Simulation summary

Task: estimate the r²SCAN result for Hf2RhGe2 in P4/mbm.
Answer: states at the Fermi level per eV per atom of its element (Hf 5d) 0.57, states at the Fermi level per eV per atom of its element (Rh 4d) 0.54, states at the Fermi level per eV per atom of its element (Ge 4s) 0.015 and states at the Fermi level per eV per atom of its element (Ge 4p) 0.096

Task: estimate the r²SCAN+rVV10 result for LaY2ScSe6 in R3.
Answer: hole mass (in the ab plane) 1.5 m_e and hole mass (along c) 0.63 m_e